First-principles data

r2SCAN predicts that La2Au3 [I4/mmm] has a NN La–Au separation of 3.13 Å.
r2SCAN predicts that monoclinic RbGdP4O12 [P2_1/c] has an E_hull of 0.0 meV atom⁻¹, a cohesive energy of 5.57 eV/atom and a mass density of 3.78 g/cm3.
r2SCAN gives the 99Ru Mössbauer spectrum of Sc4Ni2Ru [R-3m] a Ru isomer shift δ (vs. Ru metal) of 0.01 mm/s, an e²qQ for Ru of 0.05 mm/s, a main component V_zz of the EFG tensor at Ru of 0.65 ×10²¹ V/m² and an asymmetry parameter of the electric field gradient at Ru of 0.00.
r2SCAN gives hexagonal DyIr3B2 [P6/mmm] a N(E_F) with SOC of 0.31 per eV per atom.
r2SCAN predicts that triclinic MgAl2Si6O16 [P1] has a main component V_zz of the EFG tensor at Mg of -1.50 ×10²¹ V/m², an asymmetry parameter of the electric field gradient at Mg of 0.32, an absolute value of eQV_zz/h at the magnesium nucleus of 7.20 MHz and a position of the highest-frequency peak in the magnesium NQR spectrum of 2.12 MHz.
r2SCAN gives monoclinic LaAu9Zn3 [C2/m] an interband imaginary permittivity ε″ at 3 eV of 7.8 and an interband imaginary permittivity ε″ at 5 eV of 5.5.
r2SCAN gives orthorhombic Ba2AuZn [Amm2] an elastic tensor component C11 of 39.4 GPa, an elastic tensor component C12 of 25.8 GPa, an elastic tensor component C13 of 22.5 GPa, an elastic tensor component C22 of 33.9 GPa, an elastic tensor component C23 of 18.3 GPa and an elastic tensor component C33 of 23.8 GPa.
r2SCAN+U gives orthorhombic Sr8Co4Fe4O23 [Imm2] an incompressibility K of 127 GPa.
r2SCAN+rVV10 predicts that triclinic AgOs2F12 [P-1] has an Ag 4d orbital occupancy per atom of 9.6, an E_F-referenced center of mass of the occupied Ag 4d partial DOS of -1.84 eV, an Os 5d orbital occupancy per atom of 4.9, an E_F-referenced center of mass of the occupied Os 5d partial DOS of -4.93 eV, a F 2p orbital occupancy per atom of 5.5 and an E_F-referenced center of mass of the occupied F 2p partial DOS of -4.43 eV.
r2SCAN gives rhombohedral MnTeF2 [R-3m] a mean atomic spin moment of manganese including its induced spin density of 4.65 μB.
r2SCAN predicts that orthorhombic Mn3FeRh2As3 [Amm2] has a μ_0M of 0.81 T and a spin polarisation P(E_F) of -12 %.
r2SCAN+U gives tetragonal GaZrMoO6 [P4_2nm] an antiferromagnetic-to-paramagnetic transition temperature of 14 K, a mean-field ordering temperature of 24 K, a paramagnetic Curie temperature θ_p of -28 K, a magnon bandwidth W of 15 meV, a fastest spin-wave speed of 9.3 km/s and a min. magnon speed of 3.8 km/s.
r2SCAN predicts that rhombohedral Ba2Au2Zn15 [R-3m] has a color coordinate L* of 87, an a* of -1, a CIELAB b* of 0.00 and a chroma C* of 1.
r2SCAN gives tetragonal Y5Ru4Pt [P4/mmm] a bulk modulus of 120 GPa.
r2SCAN gives tetragonal Ti2MnB2 [P4/mbm] a R(450 nm) of 58 %, a R(550 nm) of 55 %, a R(633 nm) of 53 % and a R(650 nm) of 53 %.
r2SCAN gives Y6MgZn2 [Immm] an ε_1 at 633 nm of -7.0 and an imaginary permittivity ε″ at 633 nm of 13.
r2SCAN+rVV10 predicts that orthorhombic ScSBr [Pmmn] has an in-plane conduction-band effective mass of 1.4 m_e, an electron effective mass for density of states calculations of 4.7 m_e, a N_C (300 K) of 2.6e+20 cm^-3, a gap to the next-higher conduction band of 0.00 eV, a m_h of 0.71 m_e and a hole effective mass parallel to the layers of 0.50 m_e.
r2SCAN gives orthorhombic Pd5PtCu2 [Pbam] a ρ × λ (worst axis) of 8.15 ×10⁻¹⁶ Ω m².
r2SCAN gives monoclinic InIrSe3 [C2/m] an E_f of -0.5 eV/atom.
r2SCAN gives orthorhombic Mg2PdGa3 [Pmm2] a main component V_zz of the EFG tensor at Pd of 3.12 ×10²¹ V/m², an asymmetry parameter of the electric field gradient at Pd of 0.13, an absolute value of eQV_zz/h at the palladium nucleus of 49.8 MHz and a position of the highest-frequency peak in the palladium NQR spectrum of 14.9 MHz.
r2SCAN predicts that orthorhombic Y2NiZn [Amm2] has an E_f of -0.3 eV/atom.
r2SCAN predicts that D022 VAl3 [I4/mmm] has an absorption cross section per particle volume (C_abs/V) for a small sphere immersed in water, 400 to 700 nm of 7.5 μm²/μm³ and an absorption cross section per particle volume (C_abs/V) for a small sphere immersed in water, 700 to 1350 nm of 2.1 μm²/μm³.
r2SCAN predicts that tetragonal EuOs2P2 [I4/mmm] has a Eu 5d orbital occupancy per atom of 1.7, a Eu 4f orbital occupancy per atom of 6.8, an E_F-referenced center of mass of the occupied Eu 4f partial DOS of -0.49 eV, an Os 5d orbital occupancy per atom of 7.0, an E_F-referenced center of mass of the occupied Os 5d partial DOS of -3.30 eV and a P 3p orbital occupancy per atom of 3.4.
r2SCAN+rVV10 gives monoclinic Cs2NpBr4F2 [C2/m] a μ_0M of 0.12 T.